Simulation summary

- IrMoO5 [Amm2], (110) surface, 4.1 Å film: SCAN (remark: doubtful: it includes the strain energy of another functional's geometry) surface energy 0.77 J/m2
- Sn2Si3Ge5 [Cm]: PBEsol lattice constant a 7.057 Å, lattice constant b 20.31 Å, lattice constant c 4.065 Å
- NbS2Cl2 [C2/m], 2D sheet, 2 layers thick: PBE+D3(BJ) calculated smallest direct gap 1.491 eV
- CrCl3, Ti substituting for Cr (Ti(Cr)) in a sheet, 1 of 8 replaced: revPBE (remark: doubtful: it includes the strain energy of another functional's geometry) substitution energy -1.85 eV
- WSSe [Pm], 2D sheet, 1 ML: PBE+D3(BJ) (remark: doubtful) ionization energy 5.02 eV
- AgCuIn4 [I422], (100) surface, film thickness 13.5 Å: PBEsol work function 4.10 eV
- Sr2ZrTiO6 [P4mm]: PBEsol highest zone-centre vibration of the computed cell 810.8 cm⁻¹
- In4Te2SeS [Cm]: r2SCAN+D3(BJ) calculated band gap 0.57 eV